First-principles data

Calculations on Ti4VSi3 in I4/mcm with r²SCAN yield an average imaginary part of the interband relative permittivity (800–2500 nm) of 39. Calculations on hexagonal ordered LaPdSb0.5P0.5 in P-6m2 with r²SCAN yield an average imaginary part of the interband relative permittivity (800–2500 nm) of 8.1. Calculations on cubic ordered Hf0.5Ti0.5V2 in F-43m with r²SCAN yield an average imaginary part of the interband relative permittivity (800–2500 nm) of 44. With r²SCAN, we obtain for tetragonal LaAgGa2Al4 in P4/mmm an average imaginary part of the interband relative permittivity (800–2500 nm) of 41. With r²SCAN, we obtain for tetragonal SrPdIn2Ge in I4mm an average imaginary part of the interband relative permittivity (800–2500 nm) of 13. Calculations on tetragonal BaPtAgSb2 in P4/nmm with r²SCAN+rVV10 yield an average imaginary part of the interband relative permittivity (800–2500 nm) of 23. Calculations on monoclinic TaTeSe in P21/m with r²SCAN+rVV10 yield an average imaginary part of the interband relative permittivity (800–2500 nm) of 17. Calculations on tetragonal Co3Pd5 in P4/mmm with r²SCAN yield an average imaginary part of the interband relative permittivity (800–2500 nm) of 40. With r²SCAN, we obtain for trigonal Ni2IrSb6 in P-31m an average imaginary part of the interband relative permittivity (800–2500 nm) of 22. Calculations on tetragonal Ba2ZnAl7 in P-4m2 with r²SCAN yield an average imaginary part of the interband relative permittivity (800–2500 nm) of 28. Calculations on rhombohedral Mg2Pd2Zn15 in R-3m with r²SCAN yield an average imaginary part of the interband relative permittivity (800–2500 nm) of 80. With r²SCAN, we obtain for hexagonal Ti4InSiN2 in P-6m2 an average imaginary part of the interband relative permittivity (800–2500 nm) of 38. Calculations on triclinic Zr6RuO in P-1 with r²SCAN yield an average imaginary part of the interband relative permittivity (800–2500 nm) of 40. With r²SCAN, we obtain for orthorhombic Sc2ZrNi4Ge4 in Immm an average imaginary part of the interband relative permittivity (800–2500 nm) of 28. Calculations on tetragonal Zr2Ti5Co2Rh in P4/mbm with r²SCAN yield an average imaginary part of the interband relative permittivity (800–2500 nm) of 50. With r²SCAN, we obtain for Pd4Cu3Al in I4/mmm an average imaginary part of the interband relative permittivity (800–2500 nm) of 35. Calculations on orthorhombic YRh6Ga5 in Cmmm with r²SCAN yield an average imaginary part of the interband relative permittivity (800–2500 nm) of 24. Calculations on ErNiGe3 in Cmmm with r²SCAN yield an average imaginary part of the interband relative permittivity (800–2500 nm) of 26. With r²SCAN, we obtain for monoclinic Sm2RuGe2 in C2/m an average imaginary part of the interband relative permittivity (800–2500 nm) of 26. Calculations on tetragonal Sr2CuAl7 in P-4m2 with r²SCAN yield an average imaginary part of the interband relative permittivity (800–2500 nm) of 30. With r²SCAN, we obtain for orthorhombic Ba4Pt3Ga in Pmm2 an average imaginary part of the interband relative permittivity (800–2500 nm) of 18. With r²SCAN, we obtain for Hf3Pt12Ga in P4/mmm an average imaginary part of the interband relative permittivity (800–2500 nm) of 20. With r²SCAN, we obtain for tetragonal Hf8Rh3Ag in P4/mmm an average imaginary part of the interband relative permittivity (800–2500 nm) of 34. With r²SCAN, we obtain for monoclinic Sr2InSn in P21/m an average imaginary part of the interband relative permittivity (800–2500 nm) of 8.8. Calculations on rhombohedral Ni4Sb3Se5 in R3 with r²SCAN yield an average imaginary part of the interband relative permittivity (800–2500 nm) of 34. With r²SCAN, we obtain for MnB in Cmcm an average imaginary part of the interband relative permittivity (800–2500 nm) of 34. With r²SCAN, we obtain for MgPd6As2 in C2/m an average imaginary part of the interband relative permittivity (800–2500 nm) of 42. With r²SCAN, we obtain for rhombohedral LaRh4O8 in R-3m an average imaginary part of the interband relative permittivity (800–2500 nm) of 1.6. Calculations on tetragonal La2TcPt3Si4 in P-4m2 with r²SCAN yield an average imaginary part of the interband relative permittivity (800–2500 nm) of 30. With r²SCAN, we obtain for hexagonal Sc6CoAs2 in P-62m an average imaginary part of the interband relative permittivity (800–2500 nm) of 26. Calculations on orthorhombic CaPd6Au6 in Immm with r²SCAN yield an average imaginary part of the interband relative permittivity (800–2500 nm) of 35. With r²SCAN, we obtain for tetragonal CaLa2Rh4As3 in P-4m2 an average imaginary part of the interband relative permittivity (800–2500 nm) of 22.